Calculated properties

Crystal & Symmetry & Method & Result \\
\hline
TlMn(BO3)2 & P-1 & HSE06 & calculated bandgap 3.03 eV \\
strontium magnesium platinum germanide SrMgPt$_{2}$Ge$_{2}$ & P$\bar{3}$m1 & r²SCAN & Drude plasma frequency 5.46 eV; √⟨v_F²⟩ 7.77 ×10⁵ m/s; product of resistivity and mean free path 13.8 ×10⁻¹⁶ Ω m²; plasma frequency along the direction where it is lowest 1.97 eV; plasma frequency along the direction where it is highest 6.54 eV; best-axis ρλ 9.86 ×10⁻¹⁶ Ω m² \\